Computed values

With SCAN, we obtain for TiSiO4 (space group F-43m) an electron band mass of 3.70 m_e. With r2SCANh, we obtain for VTlCs2Se4 (space group No. 121) a calculated E_g (direct) of 2.522 eV. With HSE06 hybrid DFT, we obtain for ZrBaP2 (space group No. 166) (remark: doubtful: it includes the strain energy of another functional's geometry) a ΔE_f of -1.29 eV atom⁻¹. Calculations on ZrCu4S4 (space group No. 121) with r2SCAN meta-GGA yield a lowest Γ-point phonon frequency excluding acoustic modes (imaginary reported as negative) of 59.18 1/cm, an orientationally averaged electronic relative permittivity ε_r,∞ of 8.102 and an orientationally averaged refractive index in the long-wavelength limit of 2.846. Calculations on half-Heusler IrTaGe with DFT (PBEsol) yield a Hill shear modulus of 81.28 GPa, a Hill Young's modulus E_H of 216.8 GPa, an elastic stiffness c11 of 295.1 GPa, an elastic stiffness c12 of 177.9 GPa and an elastic stiffness c44 of 101.2 GPa. Calculations on GaVTa (space group No. 74) (-0.5% biaxial strain in the (100) plane) with r2SCAN-L yield a mean density of states in a window of roughly ±0.2 eV centred on E_F of 0.714 states/eV per atom. With HSE06 hybrid DFT, we obtain for Ni5V (space group No. 12) (+1.5% uniaxial strain along [001]) a V/N of 10.7 Å^3/atom. Calculations on A15 tungsten (-2.4% biaxial strain in the (110) plane) with MS2 yield a mean density of states in a window of roughly ±0.2 eV centred on E_F of 0.317 states/eV per atom. Calculations on SnAlAgS4 (space group No. 82) with HSE06 hybrid DFT yield a V/N of 24.5 Å^3/atom. Calculations on HfGeP (space group No. 129) with DFT (PBEsol) yield a mean density of states in a window of roughly ±0.2 eV centred on E_F of 0.314 states/eV per atom. Calculations on MgAgNaSiTe4 (space group No. 82) with HSE06 hybrid DFT yield a calculated band-gap energy of 2.43 eV. With r2SCAN meta-GGA, we obtain for PtNb (space group No. 51) (+3.6% shear strain between [010] and [001]) a mean NN distance of 2.774 Å, a shortest Pt nearest-neighbour distance of 2.774 Å and a maximum first-shell Pt–neighbour separation r_max of 2.967 Å.